r2SCAN meta-GGA predicts that ordered ZrGe0.5Si1.5 [Pmmn, No. 59] has a formation energy of -0.64 eV per atom. r2SCAN meta-GGA predicts that Ba2LaTaO6 [C2/m, No. 12] has a formation energy of -3.38 eV per atom.